{"compound": "O₆RuSr₂Zr", "space_group": "P4/mmm", "system": "at 2 GPa", "method": "AM05", "density of states within about 0.2 eV of the Fermi level [states/eV per atom]": 0.416, "largest spin moment on one atom [μB]": 0.926}
{"compound": "Bi₂Ga₂InP", "space_group": "I4̄m2", "system": "-1% uniaxial strain along [100]", "method": "LDA", "density of states within about 0.2 eV of the Fermi level [states/eV per atom]": 0.149}
{"compound": "Cl₂InP₂V", "space_group": "P6̄m2", "method": "PBE+D3(BJ)", "density of states within about 0.2 eV of the Fermi level [states/eV per atom]": 0.743}
{"compound": "Cl₃Mg₂PSn", "space_group": "P4/mmm", "method": "PBEsol", "density of states within about 0.2 eV of the Fermi level [states/eV per atom]": 0.108}
{"compound": "C₂NbPb₂Sn", "space_group": "Imm2", "system": "at 3 GPa", "method": "r²SCAN+SOC", "density of states within about 0.2 eV of the Fermi level [states/eV per atom]": 0.630}
{"compound": "FeI₂", "system": "freestanding sheet, +2.4% biaxial strain in its plane", "method": "PW91", "density of states within about 0.2 eV of the Fermi level [states/eV per atom]": 1.180, "spin polarisation near the Fermi level [%]": -99.98, "largest spin moment on one atom [μB]": 3.316, "energy relative to the unstrained cell [meV/atom]": 6.374, "mean in-plane stress, positive in tension [N/m]": 0.929}
{"compound": "InLaPt₄", "space_group": "F4̄3m", "system": "-0.5% biaxial strain in the (001) plane", "method": "PBEsol", "density of states within about 0.2 eV of the Fermi level [states/eV per atom]": 0.471, "energy relative to the unstrained cell [meV/atom]": 0.621, "mean in-plane stress, positive in tension [GPa]": -1.078}
{"compound": "C₃Hf₃PtSn", "space_group": "P3m1", "system": "at 6 GPa", "method": "AM05", "density of states within about 0.2 eV of the Fermi level [states/eV per atom]": 0.248}
{"compound": "L10 FeNi", "system": "started as P4/mmm", "method": "WC", "density of states within about 0.2 eV of the Fermi level [states/eV per atom]": 0.642, "mean Fermi velocity [10⁵ m/s]": 4.544, "spin polarisation near the Fermi level [%]": -25.27, "largest spin moment on one atom [μB]": 2.525, "measured": "Fe0.5Ni0.5 (alloy, Fm-3m): ordered moment 2.54 μB (single crystal, for Fe, 300 K, disordered, neutron scattering)"}
{"compound": "Ta2TiC3", "space_group": "Immm", "method": "r2SCAN", "density of states within about 0.2 eV of the Fermi level [states/eV per atom]": 0.294}
{"compound": "ε-NTa", "space_group": "P6̄2m", "method": "r2SCAN", "density of states within about 0.2 eV of the Fermi level [states/eV per atom]": 0.084}
{"compound": "S₂Se₂VZr", "space_group": "P3̄m1", "method": "vdW-DF", "density of states within about 0.2 eV of the Fermi level [states/eV per atom]": 0.564, "spin polarisation near the Fermi level [%]": 85.33, "largest spin moment on one atom [μB]": 1.349}
{"compound": "CoSn2", "space_group": "I4/mcm", "system": "+3% biaxial strain in the (001) plane", "method": "LDA", "density of states within about 0.2 eV of the Fermi level [states/eV per atom]": 0.524}
{"compound": "AgAl₅MoW", "space_group": "P4/mmm", "system": "+2.4% biaxial strain in the (100) plane", "method": "LDA", "density of states within about 0.2 eV of the Fermi level [states/eV per atom]": 0.218, "energy relative to the unstrained cell [meV/atom]": 11.50, "mean in-plane stress, positive in tension [GPa]": 4.942}
{"compound": "AlNb₆Sb", "space_group": "Pm3̄", "method": "PBEsol", "density of states within about 0.2 eV of the Fermi level [states/eV per atom]": 1.348}
{"compound": "Ba₂O₆PbSn", "space_group": "P4/mmm", "system": "-1% biaxial strain in the (001) plane", "method": "LDA", "remark": "doubtful", "density of states within about 0.2 eV of the Fermi level [states/eV per atom]": 0.063}